K3Ce3SnSe8 in R-3m / r²SCAN+rVV10 / spin polarization of the current -41 %
Rb2NiRh3F12 in R-3m / r²SCAN+U / spin polarization of the current -100 %
Cs3Np3SnSe8 in R-3m / r²SCAN+rVV10 / spin polarization of the current 12 %
Na3RhPu3S8 in R-3m / DFT-r2SCAN / spin polarization of the current 100 %
ordered VSe0.5S1.5 in C2/m / r²SCAN+rVV10 / spin polarization of the current -66 %
Ba2Zn2Ga2Cr7Sn2O22 in P-3m1 / r²SCAN+U / spin polarization of the current 100 %
MgV6O15 in Cm / r²SCAN+U / spin polarization of the current 100 %
Ca2NiZn2P3 in P63/mmc / DFT-r2SCAN / spin polarization of the current -12 %
KCe2S6 in Immm / r²SCAN+rVV10 / spin polarization of the current 100 %
K5Np2F12 in P-1 / r²SCAN+U / spin polarization of the current 100 %
RbCuTiTe2Se in P2_1/m / r²SCAN+rVV10 / spin polarization of the current 2 %
Na5Ce3O8 in R-3m / r²SCAN+U / spin polarization of the current 100 %